| compound | system | method | remark | net spin moment [μB] | size of the largest atomic moment that opposes the main one (in its PAW sphere) [μB] | size of the largest atomic moment (in its PAW sphere) [μB] |
|---|---|---|---|---|---|---|
| one Cl$_{2}$ molecule on free-standing monolayer 1H-MoS$_{2}$ with a vacancy of one Mo and all its six S neighbours | dissociated and chemisorbed | rev-vdW-DF2 on r²SCAN+rVV10 geometries | one such state, which may not be the lowest | 0.00 | 0.15 | 0.19 |